Calculated properties

Sr2Li2HfSe5 (No. 12), -1.5% (001) biaxial strain, out-of-plane dimension fixed | DFT-HSE06 | theoretical energy band gap: 1.4 eV
NiCu2 (I4/mmm), -2.4% uniaxial strain along [110] | AM05 | theoretical energy band gap: 0.0 eV
AgInGeTe2S2 (No. 5) | evGW0@r²SCAN | theoretical energy band gap: 1.8 eV
GaAl4N5 (No. 44), uniaxial strain ε = +1% along [100] | DFT (LDA) | theoretical energy band gap: 3.2 eV
Mg2LaPt2 (No. 139) | DFT-PBEsol | theoretical energy band gap: 0.0 eV
Fe2MnPd (No. 65) | DFT-r2SCAN (remark: not the ground state) | theoretical energy band gap: 0.0 eV
Nb2Pt (No. 140), (001) biaxial strain, ε = +0.8% | HISS+SOC | theoretical energy band gap: 0.0 eV; vs expt.: unstrained Nb2Pt (P42/mnm): band gap = 0 eV (a metal, no gap)
CsAu2Cl2I (No. 11) | DD-RSH-CAM | theoretical energy band gap: 3.1 eV
HfZrN2O (No. 107), P = 12 GPa | r²SCAN0 | theoretical energy band gap: 4.0 eV
Pb2CdSn2S5 (No. 166), (0001) biaxial strain, ε = +1.5% | TASK | theoretical energy band gap: 1.1 eV
SrPd2Al3 (No. 191), in the unit cell of SrCu2Al3 | r²SCAN+rVV10 | theoretical energy band gap: 0.0 eV
Mg2CdZn2Se5 (I-4m2), on the lattice of Mg2CdZn2S5 | optB86b-vdW | theoretical energy band gap: 2.0 eV
InAl3As4 (No. 25), in the unit cell of InAl3P4 | DFT (LDA) | theoretical energy band gap: 1.1 eV
CaCd2ZnS4 (R3m), on the lattice of CaCd2ZnSe4 | DFT-HSE06 | theoretical energy band gap: 2.1 eV
BaPdZn2 (No. 166) | TM (remark: doubtful: the cell isn't fully relaxed) | theoretical energy band gap: 0.0 eV
Al4P3N (No. 221) | HISS | theoretical energy band gap: 0.0 eV
Lu2HfO5 (No. 63) | optB86b-vdW | theoretical energy band gap: 4.0 eV
Zn3InGaO6 (No. 160) | HSEsol | theoretical energy band gap: 2.7 eV; vs expt.: Zn3InGaO6 (amorphous): optical gap = 2.95 eV (298 K, nominal target composition, film Zn content differs, Tauc plot)
Cd2MgZn3Te6 (No. 1) | DFT-HSE06 | theoretical energy band gap: 2.1 eV
NaYSSe (No. 160) | DFT-r2SCAN | theoretical energy band gap: 2.4 eV
Ba4SbBr5 (No. 71) | revM06 | theoretical energy band gap: 3.1 eV
SiGe2S6 (Fdd2) | DFT (LDA) | theoretical energy band gap: 2.1 eV
SrV2PdS8 (No. 147) | DFT-HSE06 | theoretical energy band gap: 1.2 eV
RbPN2 (I4/mcm) | DFT-HSE06 | theoretical energy band gap: 2.5 eV